DFT results

Formula	Symmetry	Case	Functional	Computed band gap [eV]	lab value
SrTiO3	P4mm	at 15 GPa	r²SCANh	3.24	SrTiO3 (cubic perovskite, Pm-3m) at ambient pressure: band gap 3.25 eV